Calculated properties

compound, symmetry, case, method, E(+/0) - E_VBM [eV], E_CBM - E(+/0) [eV]
MgCd4Te5, I-4m2, Fe on Mg's site, HSE06, 0.01, 1.85